Simulation summary

TiWRu6Al4 (Pmma), 2 + 2 superlattice
functional: PET-MAD-S 1.6 (machine-learned potential)
Voigt–Reuss–Hill shear modulus: 107.4 GPa
Hill Young's modulus EH: 274.0 GPa
VRH Poisson's ratio: 0.276
polycrystalline longitudinal sound velocity: 6.041 km s⁻¹
transverse elastic wave velocity in the polycrystal: 3.362 km s⁻¹
elastic Debye temperature θD: 464.9 K

MoWPt4Pd4 (P21/m), 2 + 2 superlattice
functional: MACE-MPA-0 (machine-learned potential)
Voigt–Reuss–Hill shear modulus: 98.80 GPa
Hill Young's modulus EH: 262.1 GPa
VRH Poisson's ratio: 0.327
polycrystalline longitudinal sound velocity: 4.884 km s⁻¹
transverse elastic wave velocity in the polycrystal: 2.478 km s⁻¹
elastic Debye temperature θD: 332.8 K

V2FeRu (P4/mmm), 1 + 1 superlattice
functional: PET-OMat-S (machine-learned potential)
Voigt–Reuss–Hill shear modulus: 75.55 GPa
Hill Young's modulus EH: 203.5 GPa
VRH Poisson's ratio: 0.347
polycrystalline longitudinal sound velocity: 6.219 km s⁻¹
transverse elastic wave velocity in the polycrystal: 3.013 km s⁻¹
elastic Debye temperature θD: 429.7 K

Ti3GeN (Cmcm)
functional: SevenNet-0 (machine-learned potential)
Voigt–Reuss–Hill shear modulus: 60.33 GPa
Hill Young's modulus EH: 160.4 GPa
VRH Poisson's ratio: 0.329
polycrystalline longitudinal sound velocity: 6.508 km s⁻¹
transverse elastic wave velocity in the polycrystal: 3.283 km s⁻¹
elastic Debye temperature θD: 458.4 K

Pb2CdSe3 (Immm)
functional: PBEsol
Voigt–Reuss–Hill shear modulus: 25.23 GPa
Hill Young's modulus EH: 66.04 GPa
maximum phonon frequency at Γ (simulation cell): 147.6 cm-1
VRH Poisson's ratio: 0.309
polycrystalline longitudinal sound velocity: 3.374 km s⁻¹
transverse elastic wave velocity in the polycrystal: 1.774 km s⁻¹

Ti2CrWMn2 (P4mm), 1 + 1 superlattice
functional: PET-OMat-S (machine-learned potential)
Voigt–Reuss–Hill shear modulus: 98.42 GPa
Hill Young's modulus EH: 248.4 GPa
VRH Poisson's ratio: 0.262
polycrystalline longitudinal sound velocity: 5.808 km s⁻¹
transverse elastic wave velocity in the polycrystal: 3.299 km s⁻¹
elastic Debye temperature θD: 458.5 K

CuHg2GaSe2S2 (Cm), 2 + 2 superlattice
functional: SevenNet-0 (machine-learned potential)
Voigt–Reuss–Hill shear modulus: 15.06 GPa
Hill Young's modulus EH: 41.16 GPa
VRH Poisson's ratio: 0.367
polycrystalline longitudinal sound velocity: 3.345 km s⁻¹
transverse elastic wave velocity in the polycrystal: 1.534 km s⁻¹
elastic Debye temperature θD: 177.1 K

BaSrAu2As2 (P-3m1), 1 + 1 superlattice
functional: MACE-MPA-0 (machine-learned potential)
Voigt–Reuss–Hill shear modulus: 31.65 GPa
Hill Young's modulus EH: 79.09 GPa
maximum phonon frequency at Γ (simulation cell): 143.8 cm-1
VRH Poisson's ratio: 0.249
polycrystalline longitudinal sound velocity: 3.455 km s⁻¹
transverse elastic wave velocity in the polycrystal: 1.996 km s⁻¹

CaYS2 (P4/mmm)
functional: MACE-MPA-0 (machine-learned potential)
Voigt–Reuss–Hill shear modulus: 48.02 GPa
Hill Young's modulus EH: 118.4 GPa
elastic constant C11: 132.6 GPa
elastic constant C12: 64.21 GPa
elastic constant C13: 24.03 GPa
elastic constant C33: 174.2 GPa

ordered Hf0.5Zr0.5Ge2 (C2/m), 2 + 2 superlattice
functional: PET-MAD-S 1.6 (machine-learned potential)
Voigt–Reuss–Hill shear modulus: 68.60 GPa
Hill Young's modulus EH: 168.6 GPa
VRH Poisson's ratio: 0.228
polycrystalline longitudinal sound velocity: 4.758 km s⁻¹
transverse elastic wave velocity in the polycrystal: 2.823 km s⁻¹
elastic Debye temperature θD: 355.1 K

Ir2SiGeP2 (Pm), 1 + 1 superlattice
functional: r2SCAN
Voigt–Reuss–Hill shear modulus: 133.4 GPa
Hill Young's modulus EH: 325.6 GPa
VRH Poisson's ratio: 0.220
polycrystalline longitudinal sound velocity: 6.182 km s⁻¹
transverse elastic wave velocity in the polycrystal: 3.705 km s⁻¹
elastic Debye temperature θD: 488.7 K

MnRh5 (Cmmm)
functional: MACE-MPA-0 (machine-learned potential)
Voigt–Reuss–Hill shear modulus: 125.6 GPa
Hill Young's modulus EH: 320.0 GPa
VRH Poisson's ratio: 0.274
polycrystalline longitudinal sound velocity: 5.997 km s⁻¹
transverse elastic wave velocity in the polycrystal: 3.347 km s⁻¹
elastic Debye temperature θD: 459.7 K